Simulation summary

Formula	Case	Functional	Remark	Result
ordered GaSe0.5S0.5	neutral S monovacancy in a sheet, 32-atom cell	DFT-PBE	-	height between the outermost atoms 5.089 Å; mean outward shift of the defect site's first shell of neighbours -0.250 Å; largest shift of a host atom 0.476 Å
Sb2SeTe2	neutral Sb monovacancy (next to 3 Se and 3 Te) in a sheet, 35-atom cell	DFT-PBEsol	-	height between the outermost atoms 7.295 Å; mean outward shift of the defect site's first shell of neighbours 0.111 Å; largest shift of a host atom 0.301 Å
manganese phosphorus trisulfide	neutral P on the Mn site in a sheet, 30-atom cell	DFT-PBE	not the ground state	height between the outermost atoms 3.262 Å; mean outward shift of the defect site's first shell of neighbours -0.079 Å; largest shift of a host atom 0.080 Å
AsPTe3	neutral Te monovacancy (next to 3 P) in a sheet, 30-atom cell	DFT-PBE	-	height between the outermost atoms 6.005 Å